Computed values

With DFT (r2SCAN), we obtain for SD-Li2PO2N a position of the strongest infrared absorption band of 1046 cm^-1, an absolute infrared intensity of the most intense band of 760 km/mol, a sum of infrared (IR) band intensities of 4358 km/mol and a maximum polar-mode LO frequency ω_LO of 1188 cm^-1.
Calculations on BaTaV2O8 (P1) with r2SCAN+U and HSE06 yield a position of the strongest infrared absorption band of 665 cm^-1, an absolute infrared intensity of the most intense band of 4804 km/mol, a sum of infrared (IR) band intensities of 17130 km/mol and a maximum polar-mode LO frequency ω_LO of 984 cm^-1.
Calculations on rhombohedral CaY2HfO6 (R3, No. 146) with DFT (r2SCAN) yield a position of the strongest infrared absorption band of 304 cm^-1, an absolute infrared intensity of the most intense band of 2743 km/mol, a sum of infrared (IR) band intensities of 8915 km/mol and a maximum polar-mode LO frequency ω_LO of 652 cm^-1.
With DFT (r2SCAN), we obtain for tetragonal Ga2GeS (I-42d, No. 122) a position of the strongest infrared absorption band of 270 cm^-1, an absolute infrared intensity of the most intense band of 811 km/mol, a sum of infrared (IR) band intensities of 1407 km/mol and a maximum polar-mode LO frequency ω_LO of 313 cm^-1.
Calculations on BaGd2Sc2O7 (P42/mnm) with r2SCAN and HSE06 yield a position of the strongest infrared absorption band of 290 cm^-1, an absolute infrared intensity of the most intense band of 2815 km/mol, a sum of infrared (IR) band intensities of 12086 km/mol and a maximum polar-mode LO frequency ω_LO of 717 cm^-1.
Calculations on monoclinic AgCdAlTe3 (Cm, No. 8) with r2SCAN+rVV10 and r2SCAN yield a position of the strongest infrared absorption band of 242 cm^-1, an absolute infrared intensity of the most intense band of 324 km/mol, a sum of infrared (IR) band intensities of 1083 km/mol and a maximum polar-mode LO frequency ω_LO of 346 cm^-1.
With r2SCAN and HSE06, we obtain for chalcocyanite (copper(II) sulfate) a position of the strongest infrared absorption band of 1180 cm^-1, an absolute infrared intensity of the most intense band of 972 km/mol, a sum of infrared (IR) band intensities of 4401 km/mol and a maximum polar-mode LO frequency ω_LO of 1294 cm^-1.
Calculations on monoclinic CaNi2O4 (P2/c, No. 13) with r2SCAN+U and HSE06 yield a position of the strongest infrared absorption band of 536 cm^-1, an absolute infrared intensity of the most intense band of 422 km/mol, a sum of infrared (IR) band intensities of 3544 km/mol and a maximum polar-mode LO frequency ω_LO of 687 cm^-1.
Calculations on InPS4 (I-4) with DFT (r2SCAN) yield a position of the strongest infrared absorption band of 547 cm^-1, an absolute infrared intensity of the most intense band of 932 km/mol, a sum of infrared (IR) band intensities of 2157 km/mol and a maximum polar-mode LO frequency ω_LO of 576 cm^-1.
With DFT (r2SCAN), we obtain for orthorhombic SrScO(BO3) (Pnma, No. 62) a position of the strongest infrared absorption band of 1259 cm^-1, an absolute infrared intensity of the most intense band of 1317 km/mol, a sum of infrared (IR) band intensities of 6179 km/mol and a maximum polar-mode LO frequency ω_LO of 1362 cm^-1.
Calculations on BaAu2SiS4 (I222) with r2SCAN+rVV10 and r2SCAN yield a position of the strongest infrared absorption band of 478 cm^-1, an absolute infrared intensity of the most intense band of 712 km/mol, a sum of infrared (IR) band intensities of 2099 km/mol and a maximum polar-mode LO frequency ω_LO of 520 cm^-1.
With r2SCAN+U and HSE06, we obtain for triclinic V9S8 (P1, No. 1) a position of the strongest infrared absorption band of 116 cm^-1, an absolute infrared intensity of the most intense band of 423 km/mol, a sum of infrared (IR) band intensities of 5164 km/mol and a maximum polar-mode LO frequency ω_LO of 392 cm^-1.
With r2SCAN+rVV10 and r2SCAN, we obtain for orthorhombic Ge4Se9 (Pca21, No. 29) a position of the strongest infrared absorption band of 247 cm^-1, an absolute infrared intensity of the most intense band of 472 km/mol, a sum of infrared (IR) band intensities of 1718 km/mol and a maximum polar-mode LO frequency ω_LO of 329 cm^-1.
Calculations on K2Co(H2P2O7)2·2H2O (P-1) with r2SCAN+U and HSE06 yield a position of the strongest infrared absorption band of 2615 cm^-1, an absolute infrared intensity of the most intense band of 7986 km/mol, a sum of infrared (IR) band intensities of 35466 km/mol and a maximum polar-mode LO frequency ω_LO of 3452 cm^-1.
Calculations on TiMnCoSi (F-43m) with DFT (r2SCAN) yield a position of the strongest infrared absorption band of 296 cm^-1, an absolute infrared intensity of the most intense band of 3395 km/mol, a sum of infrared (IR) band intensities of 6512 km/mol and a maximum polar-mode LO frequency ω_LO of 431 cm^-1.
Calculations on rhombohedral CaFeSn(PO4)3 (R3c, No. 161) with r2SCAN+U and HSE06 yield a position of the strongest infrared absorption band of 972 cm^-1, an absolute infrared intensity of the most intense band of 2920 km/mol, a sum of infrared (IR) band intensities of 16379 km/mol and a maximum polar-mode LO frequency ω_LO of 1267 cm^-1.
With r2SCAN and HSE06, we obtain for trigonal BaRuSbO6 (P312, No. 149) a position of the strongest infrared absorption band of 468 cm^-1, an absolute infrared intensity of the most intense band of 3626 km/mol, a sum of infrared (IR) band intensities of 7485 km/mol and a maximum polar-mode LO frequency ω_LO of 684 cm^-1.
Calculations on tetragonal Ba2TbNbO6 (I4/m, No. 87) with DFT (r2SCAN) yield a position of the strongest infrared absorption band of 498 cm^-1, an absolute infrared intensity of the most intense band of 3149 km/mol, a sum of infrared (IR) band intensities of 13014 km/mol and a maximum polar-mode LO frequency ω_LO of 691 cm^-1.
With DFT (r2SCAN), we obtain for orthorhombic Sn2IF3 (C2221, No. 20) a position of the strongest infrared absorption band of 284 cm^-1, an absolute infrared intensity of the most intense band of 688 km/mol, a sum of infrared (IR) band intensities of 2651 km/mol and a maximum polar-mode LO frequency ω_LO of 441 cm^-1.
With r2SCAN+rVV10 and r2SCAN, we obtain for orthorhombic K3NbSe4 (Pnma, No. 62) a position of the strongest infrared absorption band of 325 cm^-1, an absolute infrared intensity of the most intense band of 209 km/mol, a sum of infrared (IR) band intensities of 996 km/mol and a maximum polar-mode LO frequency ω_LO of 340 cm^-1.
Calculations on orthorhombic RbLiBr2 (Cmcm, No. 63) with r2SCAN+rVV10 and r2SCAN yield a position of the strongest infrared absorption band of 278 cm^-1, an absolute infrared intensity of the most intense band of 179 km/mol, a sum of infrared (IR) band intensities of 574 km/mol and a maximum polar-mode LO frequency ω_LO of 372 cm^-1.
Calculations on orthorhombic Ag3NbSe2S2 (Cmm2, No. 35) with r2SCAN+rVV10 and r2SCAN yield a position of the strongest infrared absorption band of 385 cm^-1, an absolute infrared intensity of the most intense band of 191 km/mol, a sum of infrared (IR) band intensities of 437 km/mol and a maximum polar-mode LO frequency ω_LO of 396 cm^-1.
With DFT (r2SCAN), we obtain for orthorhombic MgAu2(SO4)4 (Fdd2, No. 43) a position of the strongest infrared absorption band of 870 cm^-1, an absolute infrared intensity of the most intense band of 3574 km/mol, a sum of infrared (IR) band intensities of 15134 km/mol and a maximum polar-mode LO frequency ω_LO of 1355 cm^-1.
With DFT (r2SCAN), we obtain for orthorhombic MgGeN2 (Pna21) a position of the strongest infrared absorption band of 617 cm^-1, an absolute infrared intensity of the most intense band of 728 km/mol, a sum of infrared (IR) band intensities of 3627 km/mol and a maximum polar-mode LO frequency ω_LO of 834 cm^-1.